Computed values

Compound  Space group  Functional  Modulus of rigidity (G) [GPa]  Tensile modulus [GPa]
NdPd4As2  P42/mnm  r2SCAN  44  119
InZr4Te8  R-3m  r2SCAN  17  38
Ba8Sb10O27  R3, no. 146  r2SCAN  14  39
rhombohedral As2Te3  -  r²SCAN+D4  21  52
AgIn5Se8  P-42m, no. 111  r2SCAN  15  37
As8Se3  R-3m, no. 166  r²SCAN+D4  23  57
YZr2N3  P-3m1, no. 164  r2SCAN  157  385
GaSn2Bi  I-42d, no. 122  r2SCAN  21  55